{"compound": "aminated monoclinic HfO2(001), with 3.8 bridging NH2 and 3.8 bridging OH per nm²", "system": "surface Hf atom (bonded to 5 O and N, and to O of the adsorbate; 1.2 Å below the adsorbate-free surface's top heavy atom; one of 2 alike) beside reacted acetylacetone (enol) (split into C5H7O2 (on Hf) and H (on N)), coverage 0.95 per nm²", "method": "PBEsol ΔSCF on r2SCAN+rVV10 geometries", "remark": "its lab check passed, but had no case like this; the surface is metastable, as it has a lower form; other products may be lower; less sure for a transition metal in a compound", "core-level Hf 4f7/2 binding-energy shift (relative to the substrate's own line) [eV]": -0.09}